DFT results

According to scalar-relativistic r²SCAN, a free pair of neutral yttrium and osmium atoms (lowest electronic state found) has an E(HOMO) at a distance of 0.8 Å of -2.38 eV, an E(HOMO) at a distance of 0.9 Å of -2.67 eV, an E(HOMO) at a distance of 1 Å of -2.79 eV, an E(HOMO) at a distance of 1.1 Å of -2.84 eV, an E(HOMO) at a distance of 1.2 Å of -2.89 eV and an E(HOMO) at a distance of 1.3 Å of -2.96 eV.

At the r²SCAN+rVV10 level, an N atom (bonded to 3 Si, and to Mo of the surface) of intact adsorbed trisilylamine on bare Mo(110) (coverage 0.89 per nm²) (remark: partly dissociated, with a bond stretched by over 18%; at best metastable, as a reacted form is lower) shows a bond length d(N-Si) of 1.82 Å, an adsorbate–surface N–Mo bond length of 2.27 Å and a height relative to the topmost heavy atom of the surface before adsorption of 2.2 Å.

According to binary-encounter-Bethe (BEB) theory on Hartree-Fock orbitals with an ωB97M-V threshold, gaseous SiCl3(dmp) (name: trichloro(3-dimethylaminopropyl)silane) (remark: not checked against measurements) has a maximum total electron-impact ionization cross section of 26.6 Å² and an energy of the electron-impact ionisation cross-section maximum of 74 eV.

At the harmonic transition-state theory on rev-vdW-DF2 level, Rh(PF3)4* → Rh(PF3)3* + PF3* on Rh(111) (remark: this method missed its lab check on barriers; a bond is so stretched that an adsorbate may be little more than its pieces) shows a log10 k_b (s⁻¹ per site, unit coverages) at 300 °C of -3.3.

According to TASK, a Zn vacancy plus added H near the amorphous HfO2/amorphous InGaZn4O7 interface (2.2 Å into the amorphous InGaZn4O7 from interface 1) (remark: one site in one model; shallow levels aren't counted; the passivant doesn't stay bonded at the defect; the defect moves or rebonds away from this site; includes a wider rearrangement of the stack; its depth differs with its charge) has a most stable defect charge state with the Fermi energy at the amorphous InGaZn4O7 valence-band edge of 2 e and a stable charge state with the Fermi level at the conduction band minimum of a-InGaZn4O7 of -1 e.

At the r²SCAN+rVV10 level, (Zn, Ti)-codoped w-AlN with Zn on 4.17% and Ti on 4.17% of cation sites (stress-free, one quasi-random Al44Zn2Ti2N48 cell) shows a low-frequency dielectric constant for E ⊥ c, clamped cell of 8.21 and a static dielectric constant parallel to c at constant strain, ε_∥^S of 9.91.

At the ωB97M-V/SMD//B3LYP-D4 level, the 1st TS for B-O cleavage with OH⁻(aq) as the etching species and the B(OH)2-OB(OH)2 cluster standing in for B2O3 (3 further explicit waters, etchant at 1 mol/L, associative path; at this point: B-O forms and H transfer) shows a Wiberg bond index of the B–O bond to the leaving group of 0.85, an IAO atomic charge at the B centre of 0.92 e, an IAO-derived partial atomic charge on the O being displaced of -0.74 e and a B-O WBO (bond being formed) of 0.31.

According to r²SCAN-D4/SMD//B3LYP-D4, the aqueous cleavage of the Si-O bond of Si(OH)2-O in the ring Si(OH)2O(Si(OH)2O)3 (a cluster model of SiO2) by water (3 further explicit waters, in pure water, associative path) (remark: this method missed its lab check; the change with temperature is unreliable) has a log10 of the Eyring rate constant per bond (s⁻¹) in pure water at 80 °C of 0.9 and a log10 of the Eyring rate constant per bond (s⁻¹) in pure water at 160 °C of 2.3.

According to r²SCAN, a Zn atom (bonded to 4 O at 1.88 to 2.02 Å) in amorphous indium gallium zinc oxide with an atomic ratio of In:Ga:Zn = 2:1:1 (defect-free, quenched sample 3) (remark: such values missed their lab check; a learned potential made the glass) has a ⁶⁷Zn quadrupole coupling C_Q (eQV_zz/h) of 21.4 MHz and a quadrupolar asymmetry parameter η_Q of 0.76.

At the LAK on r²SCAN geometries level, an O atom (bonded to 1 In, 1 Ga and 2 Zn; 3.83 Å from the defect) at interstitial H (charge +1; as a hydroxyl; nearest metals Zn at 2.4 Å, In at 2.5 Å, Zn at 2.5 Å, In at 2.6 Å and In at 2.6 Å) in amorphous indium gallium zinc oxide with an atomic ratio of In:Ga:Zn = 4:2:3 (remark: such values missed their lab check; a learned potential made the glass; the sign means little, as η is near 1) shows a ¹⁷O NMR quadrupolar coupling parameter C_Q of -2.06 MHz.

At the r²SCAN + Boltzmann transport with a constant mean free path level, HfSiSe in #129 (r2SCAN structure) (remark: this method missed its lab check; so anisotropic that a polycrystal's value can lie far from the mean) shows an apparent charge-carrier density from the modulus of the mean Hall constant at 295 K of 0.339 ×10²² cm⁻³ and a Hall mobility at 295 K divided by the mean free path in nm of 5.85 cm2/V·s.

According to PBEsol, the band of the antisymmetric B-H stretch of BH2 bonded to two Ge (one mode per cell) at the reacting site after the step BH3(g) + H* → BH2* + H2(g) (at a surface Ge atom next to Ge) on Si(001)(2×1)-H (2.4 nm² cell) (remark: not checked against measurements; the product may have lower forms; rough, from few k-points) has an IR band intensity per simulation cell (sum over both field directions parallel to the surface) of 41 km/mol.